Within DFT-PBEsol, substitutional Y (Au site) at the 1/2⟨110⟩ dislocation of 60° character in gold (space group Fm-3m, no. 225) (b = 1/2⟨110⟩, ξ ∥ ⟨110⟩, (111) glide plane, defect repeated periodically every 8.7 Å along the line) is found to have a nearest-neighbor distance of Y in the bulk of 2.90 Å and a Löwdin atomic charge on Y (bulk) of -0.31 e.
an extra Y atom in fluorosilicate glass (SiOF) with 7% F (charge +2, mean over cells' lowest sites) was studied in DFT-r2SCAN (remark: this method missed its lab check; the glass is a bond-switching model), where its shortest interatomic distance from Y equals 2.34 Å.